Computed values

Within DFT (r2SCAN), Ti6RhAu (Pm-3) is found to have an intraband plasma frequency of 3.03 eV, a square root of the mean-square Fermi velocity of 2.62 ×10⁵ m/s, a product of electrical resistivity ρ and carrier mean free path λ of 14.9 ×10⁻¹⁶ Ω m² and a degree of spin polarization of the current of 16 %.